According to HSE, the (Si$_{\mathrm{C}}$ + V$_{\mathrm{C}}$) complex in cubic diamond (carbon) (charge -1, spin 1/2, about C2h symmetry, nucleus: C with 4 C at 1.54 to 1.56 Å, 1.54 Å from the atom with the most spin, mean of 4 alike) has an A$_{iso}$(¹³C) of -6.11 MHz, a b(¹³C) (where A∥ = a + 2b) of 0.56 MHz, a net unpaired spin inside the atomic Voronoi polyhedron of -0.001 electrons, a spin-up minus spin-down s occupation in the atom's PAW sphere of -0.001 electrons and a spin-up minus spin-down p occupation in the atom's PAW sphere of -0.002 electrons.